Computed values

Na2SrSbH (I4/mcm) / r2SCAN+rVV10, averaged at 300 K / ⟨mh*⟩: 0.37 m_e